Simulation summary

Crystal	System	Method	Remark	Result
CH2 adsorbed on Ir(111) precovered with 1.9 (Cp) per nm²	1.61 nm² cell	r2SCAN+rVV10//rev-vdW-DF2	the same calculation in rev-vdW-DF2 missed its lab check on clean surfaces; an adsorbed state may be short-lived; the layer has a lower arrangement that the search missed; the clean surface's cell may differ in width	change in adsorption energy from the clean surface (positive if weaker) 0.09 eV
a-In–Ga–Zn–O with cation ratio In:Ga:Zn = 5:1:3	hydroxyl's O at an O vacancy holding two H (charge +2)	HSE06 ΔSCF on r2SCAN geometries	a learned potential made the glass; some sites include a lasting rearrangement of the glass	scatter (1σ) of the core-level O 1s binding-energy shift (over 6 sites) 0.30 eV